First-principles data

According to r²SCAN ΔSCF on r²SCAN+rVV10 geometries, a surface O atom (bonded to Si, and to Sb of the adsorbate; 0.3 Å below the adsorbate-free surface's top heavy atom) beside the adsorbed product of the step O-Sb(OEt)2* + H → O-Sb(OEt)* + EtOH (earlier: Sb(OEt)3 binds at O-H and loses OEt as EtOH) on α-cristobalite SiO2(101) slab with single (Q3) silanols at a coverage of 4.9 nm⁻² (coverage 0.61 × 10¹⁴ cm⁻²) (remark: its lab check passed, but had no case like this; the product may have lower forms) has an initial-state part of the O 1s shift (relative to the substrate's own line) of -0.37 eV. At the r²SCAN ΔSCF on r²SCAN+rVV10 geometries level, an O atom (bonded to C; one of 5 alike) of intact adsorbed dicobalt hexacarbonyl tert-butylacetylene on fluorinated (-111) face of monoclinic-phase HfO2 carrying 18.3 fluorine atoms per square nanometer (coverage 0.76 × 10¹⁴ cm⁻²) (remark: its lab check passed, but had no case like this; the surface is metastable, as it has a lower form; a bond of the surface opens) shows an initial-state part of the O 1s shift (relative to the substrate's own line) of 0.89 eV.